DFT results

Q: What does transition-state theory on optB88-vdW//r2SCAN+rVV10 give for the reaction Ru(chd)(CO)2* + H2 → RuH(chd)(CO)2* + H* (with that H on an atom that held the fragment) on TiN(111), with a full layer of O in the places of the next N, and H on one O in three, carrying the product of Ru(chd)(CO)3 → Ru(chd)(CO)2* + CO (0.93 nm² cell, gas at 10 Pa) (remark: not checked against measurements; with estimated vibrations)?
A: The log10(k/s⁻¹) from the adsorbed state at 250 °C is 4.6.

Q: What does transition-state theory on r2SCAN+rVV10 give for the reaction [C2H5O]* + HfI4 → I* + [C2H5O]HfI3 at a full inhibitor layer of ethanol (bound by EtOH → C2H5O* + ½ H2; 5.7 per nm²) on bare Ru(0001) (1.57 nm² cell, gas at 10 Pa) (remark: not checked against measurements; a lower path may exist; from a constrained structure, not a true saddle; the top may be a constrained point on the way into the layer; with estimated vibrations)?
A: The log10 of the forward prefactor in s⁻¹ at 250 °C, with the adsorbed state as the initial state is 12.4.

Q: What does ωB97M-V//r2SCAN+rVV10 give for the reaction O-[C3H9Si]* + Y(MeCp)3 → O-Y(MeCp)2* + [C3H9Si]MeCp (Y(MeCp)3 = tris(methylcyclopentadienyl)yttrium) at a full inhibitor layer of (dimethylamino)trimethylsilane (bound by SiMe3(NMe2) + H* → SiC3H9* + C2H7N; 2.5 per nm²), less one molecule per cell, on amorphous HfO2 with 6.7 OH per nm² (1.19 nm² cell) (remark: not checked against measurements; one patch of a glass that a learned potential made)?
A: The final-state energy with products adsorbed, relative to reactants at infinite separation is 0.23 eV and the reaction energy from the separated reactants to the separated products is 0.99 eV.

Task: estimate the transition-state theory on optB88-vdW//r2SCAN+rVV10 result for tricarbonyl(trimethylenemethane)ruthenium adsorbed on a full inhibitor layer of butanal (bound by butanal → C4H7O* + ½ H2; 4.0 per nm²), less one molecule per cell, on bare (110) face of tungsten (1.48 nm² cell, gas at 10 Pa) (remark: not checked against measurements; it binds more strongly between the inhibitors; with estimated vibrations).
Answer: log₁₀ of the equilibrium fractional surface coverage of the undissociated molecule at 250 °C, reactions excluded -4.2

Task: estimate the transition-state theory on optB88-vdW//r2SCAN+rVV10 result for the reaction AlHMe2 → AlMe2* + H* (AlHMe2 = hydridodimethylaluminium) at a full inhibitor layer of aniline (bound by aniline → C6H6N* + ½ H2; 5.4 per nm²) on bare (111) face of copper (1.48 nm² cell, gas at 10 Pa) (remark: not checked against measurements; a lower path may exist; an inhibitor lifts off the surface, over an unknown barrier; from a constrained structure, not a true saddle; includes a rearrangement of the surface; the inhibitors move aside, over an unknown barrier; the top may be a constrained point on the way into the layer; with estimated vibrations).
Answer: Arrhenius activation energy referenced to the adsorbed state at 250 °C 0.55 eV, log10(k/s⁻¹) from the adsorbed state at 250 °C 7.7 and log10 of the fraction of impinging molecules that react at 250 °C -4.7

Q: What does ωB97M-V//r2SCAN+rVV10 give for TiI4 adsorbed on a full inhibitor layer of (dimethylamino)trimethylsilane (bound by SiMe3(NMe2) + H* → SiC3H9* + C2H7N; 2.8 per nm²) on amorphous SiO2 with 4.1 OH per nm² (1.45 nm² cell) (remark: not checked against measurements; one patch of a glass that a learned potential made; the slab has a lower form)?
A: The adsorption energy of the intact molecule, negative when bound is -0.56 eV.